Calculated properties

SrRbBO₃ (P6₃/mmc, hexagonal) by r2SCAN meta-GGA -> mass density 4.10 g/cm3, ΔE vs. competing phases 22 meV/atom, cohesive energy per atom 5.57 eV atom⁻¹
Fe₁₅O₁₆ (P1, triclinic) by r2SCAN+U -> mass density 5.50 g/cm3, ΔE vs. competing phases 59 meV/atom
Heusler GaTaCo₂ by r2SCAN meta-GGA -> mass density 11.85 g/cm3, ΔE vs. competing phases -111 meV/atom, cohesive energy per atom 5.43 eV atom⁻¹, total DOS at the Fermi energy 0.18 per eV per atom
Ti3Zn2Ga (P4/mmm) by r2SCAN meta-GGA -> mass density 6.18 g/cm3, ΔE vs. competing phases 32 meV/atom, cohesive energy per atom 3.65 eV atom⁻¹, total DOS at the Fermi energy 0.41 per eV per atom
Ag₃Dy₂CsTe₅ (Cmcm, orthorhombic) by r2SCAN+rVV10 -> mass density 6.97 g/cm3, ΔE vs. competing phases -16 meV/atom
Cu2Au5 (C2/c) by r2SCAN meta-GGA -> mass density 16.50 g/cm3, ΔE vs. competing phases 29 meV/atom, cohesive energy per atom 3.57 eV atom⁻¹, total DOS at the Fermi energy 0.29 per eV per atom
alacranite (As8S9) (P2/c) by r2SCAN+rVV10 -> mass density 3.45 g/cm3, ΔE vs. competing phases 5 meV/atom, cohesive energy per atom 3.23 eV atom⁻¹ [lab value: density = 3.43 g/cm³ (alacranite, directly measured)]
AlZn₂CuTe₄ (I4̄2m, tetragonal) by r2SCAN+rVV10 -> mass density 5.51 g/cm3, ΔE vs. competing phases 0 meV/atom, cohesive energy per atom 3.12 eV atom⁻¹
KCrF3 (I4/mcm) by r2SCAN+U -> mass density 3.35 g/cm3, ΔE vs. competing phases 46 meV/atom
Hf2MnB2 (P4/mbm) by r2SCAN meta-GGA -> mass density 11.71 g/cm3, ΔE vs. competing phases 59 meV/atom, cohesive energy per atom 6.33 eV atom⁻¹, total DOS at the Fermi energy 0.28 per eV per atom
Al₂Ba₃Ge₂ (Immm, orthorhombic) by r2SCAN meta-GGA -> mass density 4.51 g/cm3, ΔE vs. competing phases -22 meV/atom, cohesive energy per atom 3.59 eV atom⁻¹, total DOS at the Fermi energy 0.37 per eV per atom
V₂CeSrO₈ (I4̄m2, tetragonal) by r2SCAN+U+rVV10 -> mass density 4.44 g/cm3
ZrSe₅ (Cmcm, orthorhombic), treated as non-magnetic by r2SCAN meta-GGA -> mass density 4.86 g/cm3, cohesive energy per atom 3.85 eV atom⁻¹, total DOS at the Fermi energy 0.005 per eV per atom
AgNa₂As (Cmcm, orthorhombic) by r2SCAN meta-GGA -> mass density 4.21 g/cm3, ΔE vs. competing phases -57 meV/atom, cohesive energy per atom 2.45 eV atom⁻¹
CoRh4Si2 (R-3m) by r2SCAN meta-GGA -> mass density 9.24 g/cm3, ΔE vs. competing phases 46 meV/atom, cohesive energy per atom 5.69 eV atom⁻¹, total DOS at the Fermi energy 0.49 per eV per atom
spinel cadmium indate (Fd3̄m, cubic) by r2SCAN meta-GGA -> mass density 6.93 g/cm3, ΔE vs. competing phases -17 meV/atom, cohesive energy per atom 4.16 eV atom⁻¹ [lab value: density = 6.92 g/cm³ (spinel, powder)]
HfTe (P6̄m2, hexagonal) by r2SCAN meta-GGA -> mass density 10.80 g/cm3, ΔE vs. competing phases 42 meV/atom, total DOS at the Fermi energy 0.09 per eV per atom
AlCo₄Fe (C2/m, monoclinic) by r2SCAN meta-GGA -> mass density 7.72 g/cm3, ΔE vs. competing phases 58 meV/atom, cohesive energy per atom 4.73 eV atom⁻¹, total DOS at the Fermi energy 0.73 per eV per atom
tetragonal palladium oxide (P4₂/mmc, tetragonal) by r2SCAN meta-GGA -> mass density 8.13 g/cm3, ΔE vs. competing phases -128 meV/atom, cohesive energy per atom 4.06 eV atom⁻¹, total DOS at the Fermi energy 0.19 per eV per atom [lab value: density = 8.31 g/cm³, cohesive energy = 741 kJ/mol, or 3.84 eV per atom (heats of formation)]
Sr₃Li₄Si₂N₆ (C2/m, monoclinic) by r2SCAN meta-GGA -> mass density 3.91 g/cm3, ΔE vs. competing phases -17 meV/atom, cohesive energy per atom 4.39 eV atom⁻¹
Ni₅Ge₂ (P6₃cm, hexagonal) by r2SCAN meta-GGA -> mass density 9.06 g/cm3, ΔE vs. competing phases 15 meV/atom, cohesive energy per atom 4.67 eV atom⁻¹, total DOS at the Fermi energy 0.59 per eV per atom
Cd₂HgTe₂S (Cmc2₁, orthorhombic) by r2SCAN+rVV10 -> mass density 6.32 g/cm3, ΔE vs. competing phases 55 meV/atom, cohesive energy per atom 2.33 eV atom⁻¹
TiFeBiSrO₆ (Pc, monoclinic) by r2SCAN+U -> mass density 6.73 g/cm3, ΔE vs. competing phases 20 meV/atom
Zr₃Lu₄O₁₂ (P1̄, triclinic) by r2SCAN meta-GGA -> mass density 7.95 g/cm3, ΔE vs. competing phases -20 meV/atom, cohesive energy per atom 7.39 eV atom⁻¹